{"compound": "transition state for gas-phase oxidative addition of H2S to RhCl(CO) to give RhH(SH)Cl(CO)", "system": "reaction path with 2S+1 = 1", "method": "ωB97X-D3(BJ)", "S···H separation in the bond undergoing cleavage [Å]": 1.75, "MBO(S–H) for the breaking bond": 0.37, "forming Rh–S bond length [Å]": 2.30, "Mayer bond order of the forming Rh-S bond": 0.84, "forming Rh–H bond length [Å]": 1.58, "Mayer bond order of the forming Rh-H bond": 0.61}